First-principles data

DFT-HSE06 gives lanthanum hopping between interstitial positions in silicon carbide (SiC) (4H, q=+3) (remark: this method missed its lab check) a migration barrier in the (0 0 1) plane of 2.70 eV. RPA+ on r2SCAN's orbitals predicts that Cu migration by the interstitial mechanism in Al2O3 (corundum, charge +1) (remark: this method missed its lab check) has a migration barrier in the (0 0 1) plane of 1.99 eV.